DFT results

reaction Rh(C2H4)(acac)* → Rh(acac)* + C2H4* on Rh(111), acac: acetylacetonate by harmonic transition-state theory on RPBE//rev-vdW-DF2 (remark: the saddle has no imaginary mode on a rigid slab) => base-10 logarithm of the forward reaction rate constant in s⁻¹ at 200 °C 12.1, base-10 logarithm of the forward reaction rate constant in s⁻¹ at 300 °C 12.3, base-10 logarithm of the forward reaction rate constant in s⁻¹ at 400 °C 12.5, log10 of the reverse rate coefficient in s⁻¹ per surface site at 300 °C, for unit coverages of the reacting species 10.3
hydrogen abstraction from NH₃* by hfac* yielding NH₂* and Hhfac* on the (0001) face of ruthenium, Hhfac: hexafluoroacetylacetone (enol), hfac: hexafluoroacetylacetonate by harmonic transition-state theory on r2SCAN+rVV10//rev-vdW-DF2 (remark: the same calculation in rev-vdW-DF2 missed its lab check on barriers; a lower minimum lies just before the saddle) => log10 of the forward rate constant in s⁻¹ at 200 °C, per site at unit coverages 3.2, log10 of the forward rate constant in s⁻¹ at 300 °C, per site at unit coverages 4.7, log10 of the forward rate constant in s⁻¹ at 400 °C, per site at unit coverages 5.8
reaction Mo((CH3)3CN)2Cl2* + B* → Mo((CH3)3CN)2Cl* + BCl* on Mo(110) by harmonic transition-state theory on r2SCAN+rVV10//rev-vdW-DF2 (remark: the same calculation in rev-vdW-DF2 missed its lab check on barriers; the barrier may be far too high, as the path may not begin at the reactant's lowest pose) => log10 of the forward rate constant in s⁻¹ at 200 °C, per site at unit coverages 1.3, log10 of the forward rate constant in s⁻¹ at 300 °C, per site at unit coverages 3.2, log10 of the forward rate constant in s⁻¹ at 400 °C, per site at unit coverages 4.6, log10 of the reverse rate coefficient in s⁻¹ per surface site at 300 °C, for unit coverages of the reacting species 8.0
dissociation of adsorbed NHN into adsorbed N₂ and H on Mo/N-terminated β-Mo₂N(001) by harmonic transition-state theory on r2SCAN+rVV10//rev-vdW-DF2 (remark: the same calculation in rev-vdW-DF2 missed its lab check on barriers) => base-10 logarithm of the forward reaction rate constant in s⁻¹ at 200 °C 4.5, base-10 logarithm of the forward reaction rate constant in s⁻¹ at 300 °C 6.1, base-10 logarithm of the forward reaction rate constant in s⁻¹ at 400 °C 7.2, log10 of the reverse rate coefficient in s⁻¹ per surface site at 300 °C, for unit coverages of the reacting species 2.4
surface step IrCl* + H* → Ir* + HCl* on the Ir(111) surface by harmonic transition-state theory on RPBE//rev-vdW-DF2 (remark: only an estimate, as no saddle converged) => log10 of the forward rate constant in s⁻¹ at 200 °C, per site at unit coverages -9.3, log10 of the forward rate constant in s⁻¹ at 300 °C, per site at unit coverages -5.1, log10 of the forward rate constant in s⁻¹ at 400 °C, per site at unit coverages -2.1, log10 of the reverse rate coefficient in s⁻¹ per surface site at 300 °C, for unit coverages of the reacting species 13.1
the reaction Pt(cyclo[C(CH2)CHCHCHCH])* → Pt* + cyclo[C(CH2)CHCHCHCH]* on Si-terminated PtSi(011) (axes b < a < c) by harmonic transition-state theory on r2SCAN+rVV10//rev-vdW-DF2 (remark: the same calculation in rev-vdW-DF2 missed its lab check on barriers; the saddle has no imaginary mode on a rigid slab) => base-10 logarithm of the forward reaction rate constant in s⁻¹ at 200 °C 6.0, base-10 logarithm of the forward reaction rate constant in s⁻¹ at 300 °C 7.1, base-10 logarithm of the forward reaction rate constant in s⁻¹ at 400 °C 7.9, log10 of the reverse rate coefficient in s⁻¹ per surface site at 300 °C, for unit coverages of the reacting species 12.1